First-principles data

Crystal	Space group	Functional	Result
tetragonal barium lanthanum cobalt arsenide (BaLaCo4As4)	P4/mmm	r2SCAN meta-GGA	magnitude of CQ(La) 10.8 MHz; maximum lanthanum nuclear quadrupole resonance (NQR) frequency 2.32 MHz; zz component of the Co electric-field-gradient tensor in its principal axis system -2.10 ×10²¹ V/m²; asymmetry parameter of the electric field gradient at Co 0.32; magnitude of CQ(Co) 21.4 MHz; maximum cobalt nuclear quadrupole resonance (NQR) frequency 4.53 MHz
tetragonal intermetallic TiTaNbRh	P4mm	r2SCAN meta-GGA	magnitude of CQ(Ta) 229 MHz; maximum tantalum nuclear quadrupole resonance (NQR) frequency 49.0 MHz; zz component of the Nb electric-field-gradient tensor in its principal axis system 9.89 ×10²¹ V/m²; asymmetry parameter of the electric field gradient at Nb 0.00; magnitude of CQ(Nb) 76.6 MHz; maximum niobium nuclear quadrupole resonance (NQR) frequency 12.8 MHz
tetragonal yttrium indium oxide (Y3InO)	P4/nmm	r2SCAN meta-GGA	magnitude of CQ(O) 1.94 MHz; maximum oxygen nuclear quadrupole resonance (NQR) frequency 0.581 MHz
rhombohedral cesium beryllium scandium fluoride (CsBe2ScF8)	R-3	r2SCAN meta-GGA	magnitude of CQ(Be) 0.513 MHz; maximum beryllium nuclear quadrupole resonance (NQR) frequency 0.256 MHz; zz component of the Sc electric-field-gradient tensor in its principal axis system -0.42 ×10²¹ V/m²; asymmetry parameter of the electric field gradient at Sc 0.00; magnitude of CQ(Sc) 2.24 MHz; maximum scandium nuclear quadrupole resonance (NQR) frequency 0.480 MHz
monoclinic intermetallic MnPd2Au6	C2/m	r2SCAN meta-GGA	magnitude of CQ(Pd) 43.9 MHz; maximum palladium nuclear quadrupole resonance (NQR) frequency 13.1 MHz
SrSc2Pt9	R-3m	r2SCAN meta-GGA	magnitude of CQ(Sc) 1.27 MHz; maximum scandium nuclear quadrupole resonance (NQR) frequency 0.273 MHz
rhombohedral intermetallic Ca2Mg2Al15	R-3m	r2SCAN meta-GGA	magnitude of CQ(Mg) 0.943 MHz; maximum magnesium nuclear quadrupole resonance (NQR) frequency 0.283 MHz
monoclinic intermetallic Sr2Mg3Cu2	C2/m	r2SCAN meta-GGA	magnitude of CQ(Cu) 15.1 MHz; maximum copper nuclear quadrupole resonance (NQR) frequency 7.96 MHz
tetragonal lanthanum nickel copper antimonide (La2Ni3CuSb4)	P-4m2	r2SCAN meta-GGA	magnitude of CQ(Cu) 4.32 MHz; maximum copper nuclear quadrupole resonance (NQR) frequency 2.16 MHz
tetragonal Sc2Ti2O5Se2	I4/mmm	r2SCAN meta-GGA	magnitude of CQ(Ti) 18.6 MHz; maximum titanium nuclear quadrupole resonance (NQR) frequency 3.99 MHz; zz component of the Se electric-field-gradient tensor in its principal axis system -3.02 ×10²¹ V/m²; asymmetry parameter of the electric field gradient at Se 0.00
monoclinic calcium bismuth fluoride (CaBi2F8)	C2/m	r2SCAN meta-GGA	magnitude of CQ(Bi) 158 MHz; maximum bismuth nuclear quadrupole resonance (NQR) frequency 25.3 MHz
tetragonal intermetallic V4Mo3Pd	P4/mmm	r2SCAN meta-GGA	magnitude of CQ(Pd) 5.89 MHz; maximum palladium nuclear quadrupole resonance (NQR) frequency 1.77 MHz
cubic sodium cobalt fluoride (Na6CoF8)	Fm-3m	r2SCAN+U	magnitude of CQ(Co) 101 MHz; maximum cobalt nuclear quadrupole resonance (NQR) frequency 21.7 MHz
tetragonal yttrium iron ruthenium boride (Y2FeRu5B2)	P4/mbm	r2SCAN meta-GGA	magnitude of CQ(B) 0.106 MHz; maximum boron nuclear quadrupole resonance (NQR) frequency 0.054 MHz
tetragonal intermetallic Ca2Ni4ZnGa3	P-4m2	r2SCAN meta-GGA	magnitude of CQ(Zn) 5.10 MHz; maximum zinc nuclear quadrupole resonance (NQR) frequency 1.53 MHz
monoclinic lutetium hafnate	C2/m	r2SCAN meta-GGA	magnitude of CQ(Hf) 1018 MHz; maximum hafnium nuclear quadrupole resonance (NQR) frequency 214 MHz